Simulation summary

PBEsol gives CaZnO₂ (space group R-3m) (at p = 12 GPa) a cell volume per atom of 10.6 A^3/atom.